H interstitial near the amorphous La2O3/amorphous SiO2 interface, 1.6 Å deep in the a-La2O3 layer measured from interface 1, with bonds to 1 La and 1 O when charged +1, and to 3 La when charged -1 / HSE06 (remark: one site in one model; a metastable level; the H stays a proton, with its electrons on the stack's own atoms; not converged with the cell's size; its depth differs with its charge; this method missed its lab check) / (0/-1) charge transition level above the VBM of amorphous La2O3: 1.74 eV / E_C − E_t (0/-1, a-La2O3): 2.98 eV / (0/-1) charge transition level above the VBM of amorphous SiO2: 3.82 eV / E_C − E_t (0/-1, a-SiO2): 3.65 eV
clean Si(001)-2×1, band of the antisymmetric C-H stretch of CH3 bonded to Ge (2 modes per cell) at the reacting site after the step GeH3CH3(g) → GeH2CH3* + H* (at the two atoms of one dimer (bare Si and bare Si)), 2.4 nm² cell / r²SCAN+rVV10 (remark: the product may have lower forms) / harmonic wave number of the lowest-energy mode in the band: 3118 cm^-1 / upper end of the band's harmonic frequency range: 3128 cm^-1
α-cristobalite SiO2 cut along the (101) plane and hydroxylated to 4.9 Q³ Si–OH groups per nm², etch step (*O)3SiF + HF(g) + H2O(g) → (*O)2SiF2 + *OH + H2O(g) (HF breaking the Si-O back bond, with H2O as the proton's relay; biaxially strained by +2%), 1.70 nm² supercell / HSE06-D3(BJ)//r²SCAN+rVV10 / calculated pre-reaction bandgap of the thin slab with surface states: 7.63 eV / highest occupied level of the slab relative to the vacuum level before reaction: -9.05 eV / lowest unoccupied level of the slab relative to the vacuum level before reaction: -1.42 eV / calculated E_g of the thin slab at the TS, surface states included: 7.04 eV / calculated thin-slab band gap including surface states after the reaction step and removal of any gaseous product: 7.58 eV / slab HOMO energy vs. vacuum after reaction, with any gas-phase product removed: -8.96 eV
amorphous Ga-Zn-O with Ga:Zn = 1:1, Zn atom (bonded to 4 O; 3.23 Å from the defect) at an O vacancy holding two H (charge +2; as one H on metal and a hydroxyl; the missing O was bonded to 1 Ga and 2 Zn; nearest metals Ga at 1.7 Å, Zn at 2.1 Å, Zn at 2.1 Å, Zn at 2.9 Å and Zn at 3.8 Å) / LAK on r²SCAN geometries (remark: such values missed their lab check; a learned potential made the glass; the sign means little, as η is near 1) / ⁶⁷Zn quadrupole coupling constant (C_Q): 29.7 MHz
heterogeneous reaction TiBr4(gas) + 2 SiHCl3(gas) + 4 H2(gas) → TiSi2(solid) + 4 HBr(gas) + 6 HCl(gas) / optB88-vdW//rev-vdW-DF2 (remark: this method missed its lab check, putting depositions too far uphill) / electronic energy of reaction: 8.46 eV / free energy of reaction, ΔG_r, at 200 °C and a partial pressure of 1 bar for each gas: 6.38 eV / free energy of reaction, ΔG_r, at 300 °C and a partial pressure of 1 bar for each gas: 5.96 eV / free energy of reaction, ΔG_r, at 400 °C and a partial pressure of 1 bar for each gas: 5.55 eV
bare β-Si3N4(0001), surface Si atom (bonded to 3 N, and to O of the adsorbate; 0.3 Å below the adsorbate-free surface's top heavy atom; Si-N 1.70 to 1.78 Å, Si-adsorbate O 1.71 Å) beside intact adsorbed hexafluoroacetylacetone (enol), coverage 0.67 per nm² / HSE06 ΔSCF on r²SCAN+rVV10 geometries (remark: its lab check passed, but had no case like this; the surface is metastable, as it has a lower form; at best metastable, as a reacted form is lower) / Si 2p3/2 core ionization energy (relative to the vacuum level of the surface with no adsorbate, calibrated using one experimental peak): 108.02 eV / binding energy offset of the silicon 2p3/2 photoemission peak from the substrate's own peak: 1.21 eV
thermal MoBr4/(CH3)3CNH2 ALD of Mo2N on β-Mo2N(001) with Mo/N termination, doses: 10 Pa for 2 s then 100 Pa for 10 s, with 5 s purges / a mean-field microkinetic model on RPBE//rev-vdW-DF2 (worse than guessing on published processes) (remark: this model missed its lab check; the model lacks some of a nitride's states, so a lack of growth may be false; growth from the precursor alone may be false; no growth of Mo2N; that may be false, as this functional puts deposition too far uphill) / net Mo GPC at 100 °C: 0.00 atoms/nm² / net N GPC at 100 °C: 0.00 atoms/nm² / net Mo GPC at 200 °C: 0.00 atoms/nm² / net N GPC at 200 °C: 0.00 atoms/nm² / net Mo GPC at 300 °C: 0.00 atoms/nm² / net N GPC at 300 °C: 0.00 atoms/nm²
AlN(0001) with 75% F coverage relative to the top-layer Al sites, F atom (bonded to W; F-W 1.80 Å; one of 3 alike) of intact adsorbed WF6, surface coverage 1.00 nm⁻² / HSE06 ΔSCF on r²SCAN+rVV10 geometries (remark: not checked against measurements; the slab has an unscreened polarization field; a bond of the surface opens; less sure, as electrons probably drifted into a level that the hole pulls down) / ΔBE(F 1s) vs. F bonded to W in WF6(g): -0.10 eV
hydroxylated monoclinic HfO2(-111), with 2.3 terminal OH and 2.3 bridging OH per nm², C atom (bonded to 3 H and C; 1.9 Å above the adsorbate-free surface's top heavy atom; one of 7 alike) of intact adsorbed Hf(NEt2)4, coverage 0.57 per nm² / PBEsol ΔSCF on r²SCAN+rVV10 geometries (remark: not checked against measurements; at best metastable, as a reacted form is lower) / core-level C 1s binding-energy shift (relative to C bonded to 3 H and C in gaseous Hf(NEt2)4): -0.77 eV
zirconium impurity at the (20-21)[1-210] symmetric tilt boundary in hexagonal close-packed ruthenium, 0.72 nm² per solute atom / RPBE (remark: only its sign in r2SCAN was checked against measurements) / Rice-Wang ΔW_sep per solute, most favorable free-surface site on either side of the fracture (< 0 embrittling): -0.53 eV
second intermediate in the aqueous oxidation of the Si-Ge bond of SiH(OH)2-GeH3 (a cluster model of SiGe) by H2O2 with HF, 3 further explicit waters, etchant at 1 mol/L, its parts already together, multistep oxidation; at this point: adduct / ωB97M-V/SMD//B3LYP-D4 / Wiberg bond index (WBI) for the Si-Ge bond to the departing group: 0.89 / net atomic charge of the silicon centre from intrinsic atomic orbitals: 1.24 e / IAO charge q(Ge) of the leaving atom: 0.15 e
initially bare Ag(111), after adsorbing 1.2 H per nm², reaction 1/2 H2(g) → H(surface), 0.86 nm² cell / r²SCAN+rVV10 (remark: this method missed its lab check) / ΔE_r averaged over coverage from 0 to this value: 0.09 eV
solid Zn(C8H14NO)2 (C8H14NO has SMILES CC([O-])=CC(C)=NC(C)C), molecular crystal, space group Iba2, 4 formula units per primitive cell / rev-vdW-DF2 / crystal density: 1.364 g/cm^3 / smallest lattice constant: 10.617 Å / length of the second-longest crystallographic axis: 15.532 Å / maximum cell length: 20.416 Å / lowest zone-center optical phonon frequency: 29 cm^-1
gaseous SeCl(OMe), name: chloro(methoxo)selenium / binary-encounter-Bethe (BEB) theory on G0W0 levels//ωB97X-D3(BJ) (remark: not checked against measurements) / total electron ionization cross section at 70 eV: 12.2 Å² / total electron ionization cross section at 100 eV: 11.8 Å² / total electron ionization cross section at 200 eV: 9.26 Å² / total electron ionization cross section at 500 eV: 5.38 Å² / total electron ionization cross section at 1000 eV: 3.24 Å²
gaseous SiMeI2, name: diiodo(methyl)silicon / binary-encounter-Bethe (BEB) theory on G0W0 levels//ωB97X-D3(BJ) (remark: not checked against measurements) / peak position of the electron-impact ionization cross section: 56 eV
hydroxylated anatase TiO2(001) at a terminal OH coverage of 4.7 nm⁻², I atom (in I2Ti; bonded to Ti; accepting an H bond from O; one of 2 alike) of the adsorbed product of the step O-H* + O-TiI3* → (O)2TiI2* + HI (earlier: TiI4 binds at O-H and loses I as HI), surface coverage 0.78 nm⁻² / r²SCAN ΔSCF on r²SCAN+rVV10 geometries (remark: its lab check passed, but had no case like this; the real surface's full reconstruction is left out; the product may have lower forms) / I 3d5/2 core ionization energy (relative to the vacuum level of the surface with no adsorbate, calibrated using one experimental peak): 625.05 eV